Calculated properties

Mn5Ir (Cmmm) | r²SCAN (remark: the magnetic order is undecided) | magnetic moment 0.50 μB/atom
(001)-oriented Ag2KSbS4 surface (I-42m, #121) | r2SCAN+rVV10 | valence band maximum below the vacuum level 5.42 eV
NbNaO2F2 (P2_1/c, #14) | r2SCAN+rVV10, averaged at 300 K | average hole effective mass 6.39 m_e
hexagonal ZnLiSb | HSE | calculated bandgap 0.94 eV
PdNbSi (Pnma, #62) | r²SCAN | bulk modulus B 209 GPa
Ru2MgO6 (P4_2/mnm, #136), F_i | r²SCAN | F-induced change in net cell magnetic moment (one atom added) 0.99 μB
Nb6Mg3O11 (P-3m1, #164) | DD-r2SCANH with spin-orbit coupling | minimum direct energy gap less the fundamental gap with the dielectric-dependent hybrid DD-r²SCANH 0.50 eV
Y3Pd4 (R-3), (3-2-12) surface | r²SCAN | electron work function 3.44 eV
Cr2Mn3Ga (P-3m1) | r²SCAN | bulk modulus B 87 GPa
Hg24Cd7CrSe32 (Cm) | r2SCAN+rVV10 | formation energy -0.34 eV atom⁻¹
Ca7Zr8Sb(BO3)16 (P-1) | PBE0 (remark: the magnetic order is undecided) | max. atomic moment 0.24 μB | μ_0M 0.01 T
PtV12Ge3 (Pmmm, #47) | r²SCAN | mass per unit volume 7.95 g/cm^3 | energy relative to competing phases 1 meV atom⁻¹ | cohesive energy (E_coh) 5.00 eV atom⁻¹ | D(E_F) 1.03 per eV per atom
cubic ZrOS | HSE | calculated bandgap 3.55 eV
CaTeO3 (P2_1, #4) | PBE0 | PBE0 band gap 5.16 eV
(211)-oriented Zr2Ge surface (I4/mcm, #140) | DFT-LDA | electron work function 4.26 eV
PdLaGe2 (Cmcm, #63) | r²SCAN | ω_p,min over all directions 2.89 eV | largest principal plasma frequency 4.90 eV | a-axis plasma frequency 4.90 eV | b-axis plasma frequency 2.89 eV | plasma energy along the c direction 4.69 eV | RMS Fermi velocity v_F,rms 6.57 10⁵ m/s